vdW-DF3-opt2 gives Nb3Br8 [R-3m] a ΔH_f of -0.97 eV atom⁻¹.
SCAN predicts that tetragonal K₂Ce(PO₄)₂ [I4₁/amd] has a ΔH_f of -2.83 eV atom⁻¹.
vdW-DF2 predicts that C14 Laves phase TiCr₂ has a ΔH_f of -0.08 eV atom⁻¹.
DFT-PBEsol gives YLF (LiYF₄) a ΔH_f of -3.78 eV atom⁻¹.
r2SCAN0 predicts that inyoite (CaB₃O₃(OH)₅·4H₂O) has a ΔH_f of -1.67 eV atom⁻¹.
BEEF-vdW gives tetragonal Hf₃Ge₂ [P4/mbm] a ΔH_f of -0.65 eV atom⁻¹.
HSE06+D3 gives monoclinic Ba₂V₂Te₂O₁₁ [P2₁/m] a ΔH_f of -2.23 eV atom⁻¹.
vdW-DF3-opt2 predicts that FeB-type MnB has a ΔH_f of -0.51 eV atom⁻¹. As measured, MnB (Pnma) has a formation enthalpy of -75.3 kJ/mol (298 K).